Calculated properties

crystal & space group & case & method & remark & result \\
\hline
W$_{2}$Mo$_{2}$Ge$_{3}$Si$_{5}$ & P4mm & - & DFT-HSE06 & - & density of states within about 0.4 eV of the Fermi level 0.079 states/eV per atom \\
L10 IrMn & P4/mmm & applied [110]–[001] shear of +1.8% & DFT (LDA) & - & density of states within about 0.4 eV of the Fermi level 1.086 states/eV per atom; largest spin moment on one atom 2.226 μB; energy relative to the unstrained cell 3.312 meV/atom; shear stress 4.803 GPa \\
Mn$_{4}$BC & I422 & - & DFT (LDA) & - & density of states within about 0.4 eV of the Fermi level 1.153 states/eV per atom \\
Ga$_{2}$Se$_{2}$Te & C2/m & - & DFT-r2SCAN & - & density of states within about 0.4 eV of the Fermi level 0.434 states/eV per atom \\
Ta$_{2}$NbMoS$_{8}$ & Pmm2 & - & TM & - & density of states within about 0.4 eV of the Fermi level 0.543 states/eV per atom \\
SrAl$_{2}$ & Imma & - & DFT-r2SCAN & - & density of states within about 0.4 eV of the Fermi level 0.281 states/eV per atom; resistivity times mean free path, ρλ (mean over directions) 58.60 10⁻¹⁶ Ω m² \\
BaAgO2 & Cmmm & - & DFT-r2SCAN & - & density of states within about 0.4 eV of the Fermi level 0.172 states/eV per atom; highest zone-centre vibration of the computed cell 483.4 cm⁻¹ \\
InAu$_{2}$Bi & P1 & - & DFT-r2SCAN & doubtful: the cell's symmetry or starting geometry may have kept it from a lower structure & density of states within about 0.4 eV of the Fermi level 0.373 states/eV per atom; highest zone-centre vibration of the computed cell 116.2 cm⁻¹ \\
V$_{10}$InGa & C2/m & under biaxial strain of +2% in the (100) plane, other dimensions fixed & DFT-PBEsol & - & density of states within about 0.4 eV of the Fermi level 1.054 states/eV per atom; energy relative to the unstrained cell 13.71 meV/atom; mean in-plane stress, positive in tension 7.562 GPa \\
AlB2-type yttrium diboride & - & - & DFT-PBEsol & - & density of states within about 0.4 eV of the Fermi level 0.354 states/eV per atom \\
YRh$_{2}$B$_{2}$C & Fmmm & - & DFT-PBEsol & - & density of states within about 0.4 eV of the Fermi level 0.365 states/eV per atom \\
CGe$_{13}$ & I-4m2 & - & GFN1-xTB (tight binding) & - & density of states within about 0.4 eV of the Fermi level 0.101 states/eV per atom \\
ZrW$_{3}$S$_{7}$Se & P3m1 & - & optB88-vdW & - & density of states within about 0.4 eV of the Fermi level 0.398 states/eV per atom \\
Mn$_{5}$Fe$_{3}$ & R32 & - & LAK & - & density of states within about 0.4 eV of the Fermi level 1.041 states/eV per atom; spin polarisation near the Fermi level -65.09 %; largest spin moment on one atom 3.508 μB \\
ZrVAs & Fmmm & - & DFT-HSE06 & - & density of states within about 0.4 eV of the Fermi level 0.393 states/eV per atom; highest zone-centre vibration of the computed cell 319.3 cm⁻¹ \\
LaSc$_{2}$Al$_{3}$N$_{6}$ & P3m1 & - & TASK & - & density of states within about 0.4 eV of the Fermi level 0.111 states/eV per atom \\